Simulation summary

[SOGGA] Fe2Pt2PdMn2Ni in C2/m: DOS within ~0.4 eV of E_F = 1.110 states/eV per atom, spin polarization P close to the Fermi level = -14.62 %, largest atomic spin magnetic moment = 3.154 μB
[LDA] AuIr2Te4 in Fd-3m, iodine dopant on a tellurium site (I_Te), 1 in 32: DOS within ~0.4 eV of E_F = 0.386 states/eV per atom